First-principles data

Pt3Pd2In in Fddd, -1% biaxial strain in the (001) plane by r2SCAN (remark: doubtful) => strain energy 2.860 meV per atom
Hf₂CN₄ in P3̄m1, No. 164, +2% (0001) biaxial strain by HSE06 (remark: doubtful) => strain energy 9.539 meV per atom
lanthanum zirconium nitride LaZrN₂ in R3̄m, No. 166, +1.5% (0001) biaxial strain by PET-MAD-S 1.6 (machine-learned potential) => strain energy 5.646 meV per atom, ⟨σ∥⟩ (tension positive) 4.073 GPa
Si₅Ge₆C in P3m1, No. 156, +0.75% uniaxial deformation along [0001] by PBEsol => strain energy 0.574 meV per atom, uniaxial stress (tension positive) 1.285 GPa
yttrium tungsten oxide YWO₄ in Cmmm, No. 65, -1.5% (010) biaxial strain by r2SCAN (remark: doubtful) => strain energy 10.27 meV per atom
Al₆AsP₅ in Cm, No. 8, -2% uniaxial deformation along [001] by GFN1-xTB (tight binding) => strain energy 2.643 meV per atom, uniaxial stress (tension positive) -1.960 GPa
RuCo3Ni3 in R3m, +2.25% biaxial strain in the (0001) plane, other dimensions held by PET-OMat-S (machine-learned potential) => strain energy 16.67 meV per atom, ⟨σ∥⟩ (tension positive) 9.961 GPa
uranium bismuth oxide UBi₂O₆ in P3̄m1, No. 164, +0.5% (0001) biaxial strain by PBEsol => strain energy 0.530 meV per atom, ⟨σ∥⟩ (tension positive) 1.221 GPa